Calculated properties

Crystal, Symmetry, Method, Remark, Formation energy [eV/atom]
MoCo3N4, #31, r2SCAN+rVV10, -, -0.04
BaGeAs, #187, PBEsol+D3(BJ), -, -0.73
SrSe2, #139, HSE06, doubtful: it includes the strain energy of another functional's geometry, -1.38
HfPdGeSi, Pmn21, PET-OMat-S (machine-learned potential), -, -0.41
WSnS4, #187, r2SCAN+D3(BJ), -, -0.52
NiPdScMg, #216, HSE06, -, -0.64
MgSc4C2S, P-6m2, HSE06, doubtful: it includes the strain energy of another functional's geometry, -0.99
ThLi2GeSe3S, #6, revTPSS, doubtful: it includes the strain energy of another functional's geometry, -1.25